Simulation summary

compound; space group; system; functional; remark; conduction-band effective mass [m0]; experimental value
Hf2SnSiO8; I-4m2; -; LAK; -; 0.58; -
monoclinic Ga3AlAs3Sb; No. 8; +1.6% uniaxial strain along [001]; PBEsol; doubtful: the gap is so narrow that the bands may be inverted; 0.04; -
2H-MoTe2; -; -; LDA; -; 0.49; -
HfWO5; I4mm; -; PBE; doubtful; 0.46; -
defect chalcopyrite ZnAl2Se4; -; -; LDA; -; 0.17; -
anatase TiO2; -; -1.2% biaxial strain in the (001) plane; GFN1-xTB (tight binding); doubtful; 1.01; unstrained TiO2 (anatase, I41/amd): electron mass 1 m_e (smallest effective mass, slightly oxygen-deficient)
hexagonal Sc2ZnSnO6; No. 187; -; PBEsol; -; 0.46; -
In3GaP4; Cm; +1% biaxial strain in the (100) plane, other dimensions held; PBE; -; 0.05; -
hexagonal Ga2SeS; No. 186; -0.5% biaxial strain in the (0001) plane; BLYP+D3(BJ); -; 0.13; -
tetragonal SrPbTi2O6; No. 123; -; r2SCAN; doubtful; 0.68; -
KLaZr2O6; P4/mmm; -; PBEsol+U; -; 0.57; -
monoclinic InAlO3; No. 12; -; PBE; -; 0.25; -
tetragonal RbLaHf2S6; No. 123; -; PBEsol; -; 0.24; -
GaTe; -; two-dimensional structure, +1% biaxial strain in its plane; PBE; -; 0.27; -
CdCl2; Ibam; -; PBEsol; -; 0.41; -
rhombohedral Mn2HfTiO6; No. 146; -; PBEsol; -; 1.53; -
4H-SiC; -; -0.8% biaxial strain in the (0001) plane; GLLB-SC; -; 0.36; unstrained SiC (4H, P63mc): electron mass 0.36 m_e (300 K)
trigonal La2YLuO6; No. 156; -2% biaxial strain in the (0001) plane; PBEsol; -; 1.47; -
monoclinic CaV2O6; No. 12; -; PBE; doubtful; 5.23; -
monoclinic InGaAlN3; No. 8; -; SCAN; -; 0.18; -
monoclinic LiAuCo2O4; No. 12; -; PBEsol; -; 0.61; -
monoclinic HfZrMo2O8; No. 10; -; PBEsol; -; 0.84; -
CdHgZnS3; Imm2; -; PBE; -; 0.08; -
trigonal Sr3MgNb2O9; No. 164; -; revPBE; -; 0.72; -